First-principles data

1. Fm-3m SnTe(100) on I4/mmm Sr2ZnN2(001): r2SCAN+rVV10 with HSE06 band edges VBO (film relative to the substrate) 0.350 eV, CBO (film relative to the substrate) -1.02 eV